When TiNb$_2$WSe$_8$ (titanium niobium tungsten selenide) (space group Pmm2) is calculated with rVV10, the ΔH$_f$ is -0.74 eV/atom.